Computed values

Q: What does LAK on r2SCAN geometries give for an O atom (bonded to 1 In, 1 Ga and 1 Zn; 3.31 Å from the defect) at interstitial H (charge -1; as a hydroxyl; nearest metals Zn at 2.4 Å, In at 2.6 Å, In at 2.6 Å, Zn at 2.8 Å and In at 3.2 Å) in amorphous InGaZnO4 (remark: such values missed their lab check; a learned potential made the glass; it may ionize in a larger cell; metals trap two of the electrons, and in HSE06 such forms are almost never as stable as charge +1; includes a lasting rearrangement of the glass)?
A: The quadrupole coupling C_Q of ¹⁷O is -3.67 MHz.